BEEF-vdW gives the (10-11) surface of La2Y3 (R-3m) (9.3 Å film) a surface formation energy of 1.06 J m⁻².
r2SCAN+SOC gives MoV6 (100) (C2/m) (13.3 Å slab) a workfunction of 4.00 eV.
BLYP predicts that BiGa2Sr5 (I4/mcm) has a DOS within ~0.4 eV of EF of 0.845 states/eV per atom.
DFT (PBEsol) predicts that CsCuF3 (101) (P4/mbm) (6.7 Å slab) (remark: doubtful) has an E_vac − E_VBM of 5.49 eV.
DFT (PBEsol) predicts that Cd3Ge4N8Zn (P1) has a mixing energy relative to ZnGeN2 and CdGeN2 in the Pna21 structure of 13.95 meV atom⁻¹.
HSE06 hybrid DFT gives Ba2O (100) (P4/nmm) (7.6 Å slab) a workfunction of 2.07 eV.
MS-PBEl gives CMoTi (11-20) (R3m) (7.5 Å slab) (remark: doubtful: the cells may differ in a second way, such as a distortion that only some of them made, so their differences needn't come from the stated change) a DOS within ~0.2 eV of EF of 0.735 states/eV per atom.
r2SCAN meta-GGA predicts that V substituting for Ti in Ti4Ir7Si6 (Im-3m) (1 in 8) has a DOS within ~0.4 eV of EF of 0.478 states/eV per atom, a spin polarization around the Fermi energy of 1.52 %, a total spin moment per cell of 1.874 Bohr magnetons and a maximum site-projected spin moment of 1.979 Bohr magnetons.